DFT results

compound & space group & functional & calculated energy band gap [eV] & experiment \\
\hline
ordered In$_{0.5}$Al$_{0.5}$N & I-42d & r²SCAN+rVV10 & 1.69 & In0.5Al0.5N (alloy, wurtzite, P63mc): optical gap = 2.56 eV (film, sputtered on sapphire, degenerate n-type 10^20-10^21 cm-3, Burstein-Moss shifted) \\